Compound	Space group	System	Theory	Remark	Result
ordered PbZr0.5Ti0.5O3	#160	Cl_O defect, 9b site, 1 Ti and 1 Zr neighbors at an average distance of 2.05 Å	HSE06	this charge state isn't settled	distance between Cl and its nearest neighbor Ti in the +1 charge state 2.35 Å; Cl dopant offset from the lattice site at q = +1 0.23 Å; distance between Cl and its nearest neighbor Ti in the 0 charge state 2.29 Å; Cl dopant offset from the lattice site at q = 0 0.26 Å
rutile TiO2	-	Cl_i defect	DD-RSH-CAM	the guest may have taken a host atom's site	distance between Cl and its nearest neighbor Ti in the +1 charge state 2.31 Å; distance between Cl and its nearest neighbor Ti in the -1 charge state 2.33 Å